Simulation summary

monoclinic Sn3Se4Te2 in C2/m / DFT (LDA) / N(E) within ~0.4 eV of E_F 0.420 states/eV per atom
tetragonal InGa2AlAs4 in I-42m / TM / formation energy -0.29 eV/atom